First-principles data

Ti2Sn (P63/mmc), (10-10) surface, 12.2 Å film by r2SCAN meta-GGA => surface formation energy 1.79 J m⁻²
Ge8SiC (#44), Al substituting for Si (Al_{Si}), 1 in 5 by r2SCAN meta-GGA => near-Fermi-level density of states (DOS, window half-width ≈ 0.4 eV) 0.097 states/eV per atom
Nb6MoSn (#200), neutral missing Nb atom (v_{Nb}), 32-atom cell, from the pure elements by r2SCAN meta-GGA => formation energy E_f 3.28 eV
CuInTe2 (copper indium telluride) (#160), neutral Te-on-In antisite defect (Te_{In}), 28-atom cell, from the pure elements by DFT-LDA (remark: doubtful: it includes the strain energy of another functional's geometry) => formation energy E_f 1.59 eV
In4Ga3N7 (I-4m2) by r2SCAN50 => computed widest band gap in the vicinity of the Fermi level 4.071 eV, computed E_LUMO − E_HOMO 4.071 eV
Hf2TiSi2 (#127) by r2SCAN meta-GGA => V/N 17.1 Å³/atom
InGa2AlSe6 (#15) by mBEEF (remark: doubtful: it includes the strain energy of another functional's geometry) => formation enthalpy -0.59 eV/atom
Li2MgZrSe4 (P2/m), neutral Zr vacancy, 32-atom cell by DFT (PBEsol) => computed widest band gap in the vicinity of the Fermi level 1.100 eV, computed E_LUMO − E_HOMO 0.000 eV
cubic indium arsenide (#216), Cl substituting for As (Cl_{As}), 1 in 16 by r2SCAN meta-GGA => unit-cell parameter a 6.161 Å, ⟨d⟩ from the doped site to its 4 NNs 2.865 Å, ΔV/V (per-atom volumes) 2.620 %
Mg4FeRh5 (#123) by r2SCAN meta-GGA => near-Fermi-level density of states (DOS, window half-width ≈ 0.4 eV) 0.509 states/eV per atom, spin polarization ratio near the Fermi energy 0.63 %, largest atomic spin magnetic moment 3.395 μB
ordered Ta2W0.5Mo0.5 (#123) by r2SCAN meta-GGA => formation enthalpy -0.11 eV/atom
ordered Sn0.25Si0.25Ge0.5 (#21), neutral Sn-on-Ge antisite defect (Sn_{Ge}) (site 1 of 2), 24-atom cell, from the pure elements by DFT (PBEsol) (remark: doubtful: it relaxed to a cell whose proportions differ from the given one's by over 8%) => formation energy E_f 0.31 eV
(100)-oriented SrRhGe3 surface (#107), 4.4 Å film by HSE06 hybrid DFT => computed band-gap energy 0.00 eV
Cd4ZnSeTe4 (I-4m2), (100) surface, 6.7 Å film by optPBE-vdW (remark: doubtful: it includes the strain energy of another functional's geometry) => surface formation energy 0.35 J m⁻²
Ca5Ga3 (#69), Ba substituting for Ca (Ba_{Ca}) (4-fold site), 1 in 20 by r2SCAN meta-GGA => unit-cell parameter a 11.22 Å, unit cell dimension b 11.22 Å, unit-cell parameter c 15.00 Å, ⟨d⟩ from the doped site to its 4 NNs 3.315 Å, ΔV/V (per-atom volumes) 1.355 %
CsRb3Au4 (R-3m) by HSE06 hybrid DFT => V/N 38.3 Å³/atom
BaMgS2O8 (#148), neutral missing Mg atom (v_{Mg}), 48-atom cell by DFT-LDA => cell spin magnetic moment 2 μB, largest atomic spin magnetic moment 0.126 μB
HgPbGe4Se4Te2 (#8) by MACE-MPA-0 (machine-learned potential) => highest zone-center phonon frequency of the computed cell 180.0 cm-1
(001)-oriented Ti2CuAl surface (#11), 7.5 Å film by DFT (PBEsol) => surface formation energy 2.56 J m⁻²
Ta3Nb2Au (#65) by r2SCAN meta-GGA => V/N 17.7 Å³/atom
Hf8Al3GaN4 (#166) by DFT (PBEsol) => near-Fermi-level density of states (DOS, window half-width ≈ 0.4 eV) 0.333 states/eV per atom, formation energy referenced to the R-3m phases of Hf2GaN and Hf2AlN 2.952 meV atom⁻¹
B2 YbZn (Pm-3m), Li substituting for Zn, 1 in 16 by DFT (PBEsol) (remark: doubtful) => near-Fermi-level density of states (DOS, window half-width ≈ 0.4 eV) 4.653 states/eV per atom
ScCoCuSn (#216), neutral Co-on-Cu antisite defect (Co_{Cu}), 32-atom cell by PBEsol+DMFT => largest paramagnetic-state d-shell local moment at long times 0.492 μB, largest instantaneous d-shell moment m_inst 1.437 μB
(010)-oriented In2F3 surface (#12), 6.5 Å film by DFT (PBEsol) => ionization potential 5.18 eV